Simulation summary

| Formula | Symmetry | Functional | Bulk modulus B [GPa] | expt. |
|---|---|---|---|---|
| V3(PO4)2 | R-3m | r2SCAN+U | 159 | - |
| Fe₃B₄ | Immm | r2SCAN meta-GGA | 265 | - |
| Ni₃CoO₆ | P-1 | r2SCAN meta-GGA | 234 | - |
| Ni₂GeSi₃ | P-4m2 | r2SCAN meta-GGA | 150 | - |
| Zr₅Ge₃ | I4/mcm | r2SCAN meta-GGA | 128 | - |
| Ta4NbC5 | I4/m | r2SCAN meta-GGA | 335 | - |
| InSiSe₃ | P-31m | r2SCAN+rVV10 | 33 | - |
| Rb2NaLiYb4I12 | C2/m | r2SCAN+rVV10 | 14 | - |
| Mn₂C | Pbcn | r2SCAN meta-GGA | 155 | - |
| Ta₂CH | P3m1 | r2SCAN meta-GGA | 252 | - |
| Mg₇Al₂₂O₄₀ | C2 | r2SCAN meta-GGA | 192 | - |
| NaNbN₂ | R32 | r2SCAN meta-GGA | 65 | - |
| CdB4O7 | Pmn21 | r2SCAN meta-GGA | 132 | - |
| MnF2 | Pca21 | r2SCAN+U | 97 | MnF2 (rutile, P42/mnm): bulk modulus = 88.47 GPa (300 K, isothermal, Hill average of single-crystal constants, pulse ultrasonic) |
| PtTi₉O₂₀ | P2₁2₁2 | r2SCAN meta-GGA | 231 | - |
| Pr₂ZrS₅ | Pnma | r2SCAN meta-GGA | 82 | - |
| GeSi₉ | I-4 | r2SCAN meta-GGA | 95 | - |
| BaSc4Ru3Sb | P4/nmm | r2SCAN meta-GGA | 59 | - |
| La₂Al₂B₉ | I4/mmm | DFT (PBEsol) | 141 | - |
| Ta3S4 | P63/m | r2SCAN meta-GGA | 102 | - |
| RaTe | Pm-3m | r2SCAN+rVV10 | 34 | - |
| AgPdF6 | P-1 | r2SCAN meta-GGA | 36 | - |
| Zr₃Ru₃SiP₂ | P-62m | r2SCAN meta-GGA | 218 | - |
| dirubidium carbonate (Rb₂CO₃) | P2₁/c | r2SCAN+rVV10 | 31 | - |